1. bcc elemental iron in #229, (110) surface, film 7.9 angstroms in thickness: DFT-PBEsol average DOS within approximately ±0.2 eV of the Fermi level 1.218 states/eV per atom, spin polarization near the Fermi level 21.19 %, highest spin magnetic moment among all atomic sites 2.415 μ_B
2. PtCuAl4 in #97, (100) surface, film 9.2 angstroms in thickness: DFT-PBE average DOS within approximately ±0.2 eV of the Fermi level 0.356 states/eV per atom
3. Cd2NF in #166, (11-20) surface, film 5.2 angstroms in thickness: AM05 average DOS within approximately ±0.2 eV of the Fermi level 0.507 states/eV per atom
4. MnFeSSe in #25, two-dimensional crystal, thickness of 2 layers: DFT (r2SCAN) (remark: doubtful: the cells may be in different spin or electronic states, so their differences needn't come from the stated change) average DOS within approximately ±0.2 eV of the Fermi level 0.743 states/eV per atom, spin polarization near the Fermi level -19.46 %, highest spin magnetic moment among all atomic sites 3.599 μ_B